Within GGA-PBEsol, Zr2Zn2GaAl in P-6m2 is found to have an in-plane ρ_0 × λ (⊥ c) of 28.85 10⁻¹⁶ Ω m², a (ρλ)_c of 10.12 10⁻¹⁶ Ω m², a ν_VRH of 0.212, a v_L (polycrystal) of 5.910 km/s, a shear sound speed (polycrystalline) of 3.572 km/s and a Debye temperature Θ_D from the average sound velocity of 458.2 K. W3Ta2Zr in P4/mmm was studied in GGA-PBEsol, where its in-plane ρ_0 × λ (⊥ c) equals 5.087 10⁻¹⁶ Ω m², its (ρλ)_c equals 10.67 10⁻¹⁶ Ω m², its ν_VRH equals 0.372, its v_L (polycrystal) equals 4.322 km/s, its shear sound speed (polycrystalline) equals 1.951 km/s and its Debye temperature Θ_D from the average sound velocity equals 254.4 K. GaAgTe2 in R-3m was studied in GGA-PBEsol, where its in-plane ρ_0 × λ (⊥ c) equals 10.82 10⁻¹⁶ Ω m² and its (ρλ)_c equals 12.25 10⁻¹⁶ Ω m². Within r²SCAN, CuYP2 in I-4m2 is found to have an in-plane ρ_0 × λ (⊥ c) of 27.13 10⁻¹⁶ Ω m² and a (ρλ)_c of 28.53 10⁻¹⁶ Ω m². SrPdIn in P-6m2 was studied in r²SCAN, where its in-plane ρ_0 × λ (⊥ c) equals 11.80 10⁻¹⁶ Ω m² and its (ρλ)_c equals 14.93 10⁻¹⁶ Ω m². Within GGA-PBEsol, AgAl3Ba2 in R-3m is found to have an in-plane ρ_0 × λ (⊥ c) of 20.47 10⁻¹⁶ Ω m², a (ρλ)_c of 14.74 10⁻¹⁶ Ω m², a ν_VRH of 0.234, a v_L (polycrystal) of 4.104 km/s, a shear sound speed (polycrystalline) of 2.417 km/s and a Debye temperature Θ_D from the average sound velocity of 274.2 K. Within r²SCAN, ScLaSe2 in R-3m (on the lattice of YScSe2) is found to have an in-plane ρ_0 × λ (⊥ c) of 12.93 10⁻¹⁶ Ω m² and a (ρλ)_c of 10.31 10⁻¹⁶ Ω m². TiHfN in P4/nmm was studied in GGA-PBEsol, where its in-plane ρ_0 × λ (⊥ c) equals 9.254 10⁻¹⁶ Ω m², its (ρλ)_c equals 55.73 10⁻¹⁶ Ω m², its ν_VRH equals 0.253, its v_L (polycrystal) equals 6.008 km/s, its shear sound speed (polycrystalline) equals 3.456 km/s and its Debye temperature Θ_D from the average sound velocity equals 480.8 K. Within r²SCAN, Ba in Im-3m (+3% biaxial strain in the (001) plane) is found to have an in-plane ρ_0 × λ (⊥ c) of 26.60 10⁻¹⁶ Ω m², a (ρλ)_c of 29.30 10⁻¹⁶ Ω m², a strain energy of 4.658 meV/atom and an average in-plane stress (σ_xx + σ_yy)/2 (tensile > 0) of 0.371 GPa. Within r²SCAN, AlGa2Mo in I4/mmm is found to have an in-plane ρ_0 × λ (⊥ c) of 12.56 10⁻¹⁶ Ω m² and a (ρλ)_c of 7.506 10⁻¹⁶ Ω m². Si3C in R3m (at 7.5 GPa) was studied in GGA-PBEsol, where its in-plane ρ_0 × λ (⊥ c) equals 11.15 10⁻¹⁶ Ω m² and its (ρλ)_c equals 13.03 10⁻¹⁶ Ω m². Within GGA-PBEsol, Al2Rh3Ba in P6/mmm is found to have an in-plane ρ_0 × λ (⊥ c) of 23.60 10⁻¹⁶ Ω m², a (ρλ)_c of 7.273 10⁻¹⁶ Ω m², a ν_VRH of 0.305, a v_L (polycrystal) of 5.049 km/s, a shear sound speed (polycrystalline) of 2.674 km/s and a Debye temperature Θ_D from the average sound velocity of 340.3 K. Within GGA-PBEsol, AgPt2Sc in I4/mmm (on the lattice of ScPt2Zn) is found to have an in-plane ρ_0 × λ (⊥ c) of 16.10 10⁻¹⁶ Ω m² and a (ρλ)_c of 12.29 10⁻¹⁶ Ω m². Within GGA-PBEsol, Zn4YAl in P6/mmm is found to have an in-plane ρ_0 × λ (⊥ c) of 15.54 10⁻¹⁶ Ω m², a (ρλ)_c of 12.99 10⁻¹⁶ Ω m², a ν_VRH of 0.300, a v_L (polycrystal) of 4.737 km/s, a shear sound speed (polycrystalline) of 2.534 km/s and a Debye temperature Θ_D from the average sound velocity of 327.9 K. Within GGA-PBEsol, TaVN in P-3m1 is found to have an in-plane ρ_0 × λ (⊥ c) of 10.00 10⁻¹⁶ Ω m², a (ρλ)_c of 10.74 10⁻¹⁶ Ω m², a ν_VRH of 0.314, a v_L (polycrystal) of 5.977 km/s, a shear sound speed (polycrystalline) of 3.110 km/s and a Debye temperature Θ_D from the average sound velocity of 455.1 K. NbAs in R3m (on the lattice of ZrAs) was studied in GGA-PBEsol, where its in-plane ρ_0 × λ (⊥ c) equals 11.68 10⁻¹⁶ Ω m² and its (ρλ)_c equals 9.429 10⁻¹⁶ Ω m².